Computed values

* cubic Lu2ZnO4 (Fd-3m): r2SCAN meta-GGA G-modulus 71.7 GPa, Young's modulus (Y) 184 GPa, transverse contraction ratio 0.29, density 8.48 g/cc, bulk modulus of elasticity 143 GPa, universal anisotropy index A^U 0.06
* tetragonal CaMg2In4 (I4/mmm): r2SCAN meta-GGA G-modulus 8.1 GPa, Young's modulus (Y) 22.9 GPa, transverse contraction ratio 0.41, density 5.22 g/cc, bulk modulus of elasticity 43.8 GPa, universal anisotropy index A^U 4.8